Calculated properties

We ran LDA on chalcopyrite AgGaSe2 (I-42d) and found that its onset of strong absorption (10 per μm) is 1.725 eV, its reflectance at 589 nm is 36.22 %, its refractive index at 589 nm is 3.610, its extinction coefficient at 589 nm is 1.177, its refractive index at 193 nm is 1.838 and its extinction coefficient at 193 nm is 2.166. In experiments on it, the refractive index is 2.57 (chalcopyrite). We ran GGA-PBEsol on ordered W0.75Mo0.25O3 (I4mm) (uniaxial strain ∥ [100]: +2.4%, transverse dimensions constant) and found that its onset of strong absorption (10 per μm) is 1.845 eV, its reflectance at 589 nm is 22.46 %, its refractive index at 589 nm is 2.692, its refractive index at 193 nm is 1.484 and its extinction coefficient at 193 nm is 0.766. We ran HSE on Rb2SnH5F (I4mm) (+0.75% uniaxial strain along [100]) and found that its onset of strong absorption (10 per μm) is 5.561 eV, its reflectance at 589 nm is 6.127 %, its refractive index at 589 nm is 1.658, its extinction coefficient at 589 nm is 0.000, its refractive index at 193 nm is 2.119 and its extinction coefficient at 193 nm is 0.426. When fergusonite LuNbO4 (C2/c) (+1.5% equibiaxial strain in (001)) is calculated with GGA-PBEsol, the onset of strong absorption (10 per μm) is 4.171 eV, the reflectance at 589 nm is 16.45 %, the refractive index at 589 nm is 2.365, the extinction coefficient at 589 nm is 0.000, the refractive index at 193 nm is 2.643 and the extinction coefficient at 193 nm is 0.915. We ran r²SCAN on CsICl6 (R-3) (-1.5% equibiaxial strain in (0001)) and found that its onset of strong absorption (10 per μm) is 2.712 eV, its reflectance at 589 nm is 19.54 %, its refractive index at 589 nm is 2.585, its extinction coefficient at 589 nm is 0.000, its refractive index at 193 nm is 0.916 and its extinction coefficient at 193 nm is 0.000. When Mg4SSe2Te (Ama2) is calculated with r²SCAN, the onset of strong absorption (10 per μm) is 4.364 eV, the reflectance at 589 nm is 14.89 %, the refractive index at 589 nm is 2.256, the extinction coefficient at 589 nm is 0.000, the refractive index at 193 nm is 2.194 and the extinction coefficient at 193 nm is 1.606. When PbGe3Te4 (R3m) (at 3 GPa) is calculated with PBEsol0, the onset of strong absorption (10 per μm) is 1.836 eV, the reflectance at 589 nm is 57.60 %, the refractive index at 589 nm is 6.903, the extinction coefficient at 589 nm is 1.632, the refractive index at 193 nm is 1.116 and the extinction coefficient at 193 nm is 2.032. When PbGe2Br6 (C2/m) is calculated with Hartree-Fock, the onset of strong absorption (10 per μm) is 9.290 eV, the reflectance at 589 nm is 8.950 %, the refractive index at 589 nm is 1.854, the extinction coefficient at 589 nm is 0.000, the refractive index at 193 nm is 2.070 and the extinction coefficient at 193 nm is 0.000.